- galena (lead sulfide) (Fm-3m): r2SCAN meta-GGA melting point 1313 K; vs expt.: melting point 1119 °C (rocksalt)
- zinc-blende CdTe (F-43m): r2SCAN meta-GGA melting point 1270 K; vs expt.: melting point 1098 °C (cubic)